Calculated properties

Within r2SCAN, Hf₃Zr₃FeAl₂ (P6̄2m, No. 189) is found to have a ⟨μ_spin(Fe)⟩ including induced moments of 0.76 μB.

Within r2SCAN, Sc₂FeGa (P4/mmm, No. 123) is found to have a ⟨μ_spin(Fe)⟩ including induced moments of 1.34 μB.

G-phase MnAl₁₂ was studied in r2SCAN, where its ⟨μ_spin(Mn)⟩ including induced moments equals 1.12 μB.

Within r2SCAN, Sc4AuC2S (P-6m2) is found to have a ⟨μ_spin(Au)⟩ including induced moments of 0.11 μB.

MoCr₄Ir (F4̄3m, No. 216) was studied in r2SCAN (remark: The state that began with all its spins parallel has lost its moments, and lies 1.9 meV per spin above this order in r2SCAN, which is far less than parallel spins do in the model. So its spins don't follow the model, and none of these values can be relied on), where its ⟨μ_spin(Cr)⟩ including induced moments equals 0.53 μB.

CaNi₄In (F4̄3m, No. 216) was studied in r2SCAN, where its ⟨μ_spin(Ni)⟩ including induced moments equals 0.18 μB.

Within r2SCAN, CoRh₅S₈ (F4̄3m, No. 216) is found to have a ⟨μ_spin(Co)⟩ including induced moments of 2.09 μB.

La₃FeGa₅ (P6̄2m, No. 189) was studied in r2SCAN, where its ⟨μ_spin(Fe)⟩ including induced moments equals 2.25 μB.

ScCo₄Al₃ (P4/mmm, No. 123) was studied in r2SCAN (remark: The state that began with all its spins parallel has moments of quite other sizes, and lies 25 meV per spin above this order in r2SCAN, which is far less than in the model. So its spins don't follow the model, and none of these values can be relied on), where its ⟨μ_spin(Co)⟩ including induced moments equals 0.44 μB.

Within r2SCAN, V5Co (Cmmm) is found to have a ⟨μ_spin(Co)⟩ including induced moments of 0.71 μB.

Sc₂FeCu (P4/mmm, No. 123) was studied in r2SCAN, where its ⟨μ_spin(Fe)⟩ including induced moments equals 1.26 μB.

Ca₄Ni₂RuC₅ (C2/m, No. 12) was studied in r2SCAN, where its ⟨μ_spin(Ni)⟩ including induced moments equals 0.06 μB and its ⟨μ_spin(Ru)⟩ including induced moments equals 0.20 μB.

RhPt₂Ag (R3̄m, No. 166) was studied in r2SCAN, where its ⟨μ_spin(Rh)⟩ including induced moments equals 1.03 μB and its ⟨μ_spin(Pt)⟩ including induced moments equals 0.27 μB.

Within r2SCAN, VNi₉Ga₂ (P4/mmm, No. 123) is found to have a ⟨μ_spin(V)⟩ including induced moments of 0.15 μB.

Zr₆MnFe (Amm2, No. 38) was studied in r2SCAN, where its ⟨μ_spin(Mn)⟩ including induced moments equals 2.45 μB and its ⟨μ_spin(Fe)⟩ including induced moments equals 0.93 μB.

Within r2SCAN, FeNbMo₂Se₈ (Pmm2, No. 25) is found to have a ⟨μ_spin(Fe)⟩ including induced moments of 1.01 μB.

Ti6IrSn (Pm-3) was studied in r2SCAN, where its ⟨μ_spin(Ti)⟩ including induced moments equals 0.29 μB.

V₁₁Fe (Immm, No. 71) was studied in r2SCAN, where its ⟨μ_spin(Fe)⟩ including induced moments equals 1.4 μB.

Within r2SCAN, B2 YIr (Pm-3m) is found to have a ⟨μ_spin(Ir)⟩ including induced moments of 0.12 μB.